Simulation summary

- Co3PdC (space group Pm-3m): AM05+SOC calculated E_g 0.00 eV
- Mg₃Cd₂HgTe₆ (magnesium cadmium mercury telluride) (space group P3m1): r2SCAN cell volume per atom 34.6 Å³/atom
- ZrPtSe2Te2 (space group P3m1), +0.75% uniaxial strain along [11-20]: TASK DOS within ~0.2 eV of E_F 0.109 states/eV per atom
- NaMgIrH₆ (sodium magnesium iridium hydride) (space group F-43m): r2SCAN min. optical phonon freq. at Γ (imag. as negative) 134.4 cm^-1, average high-frequency dielectric constant 3.970, directionally averaged long-wavelength refractive index 1.992, n_e − n_o 0.000